First-principles data

With HSEsol, we obtain for monoclinic KNaNb2O6 [Pm, monoclinic] a ΔEf of -2.65 eV atom⁻¹.
Calculations on ZrPt [Cmcm] with r2SCAN yield a spin polarization of the current (negative for minority spin) of 0.00 %, a minimum plasma energy ħω_p over all directions of 3.35 eV, a ħω_p (largest principal component) of 4.66 eV, a resistivity scaling figure of merit ρ0 × λ of 18.2 10⁻¹⁶ Ω m², a best-axis ρλ product of 13.0 10⁻¹⁶ Ω m² and a ρλ along the worst axis of 23.3 10⁻¹⁶ Ω m².